Computed values

| Compound | Case | Method | Remark | Result |
|---|---|---|---|---|
| Mg_i in amorphous CaMgSi2O6 | charge state q = +1, lowest-energy site per supercell, averaged over supercells | DFT (r2SCAN) | a learned potential made the glass; charge or spin leaves the guest in some cells | Mg Bader charge 1.76 e; net spin magnetization 1 μB |
| interstitial O near the SiO2/4H-SiC interfaces on both polar faces | 3.1 Å into the amorphous SiO2 from interface 1, the Si face, (0001), of 4H-SiC against SiO2, bonded to 1 O + 1 Si at charge 0, bonded to 2 Si at charge -2 | hybrid DFT (HSE06) | one site in one model; a metastable level; this method missed its lab check | Fermi level above the amorphous SiO2 VBM at which charge states -1 and -2 have equal formation energy 3.45 eV; energy from the -1/-2 transition level up to the amorphous SiO2 CBM 4.02 eV |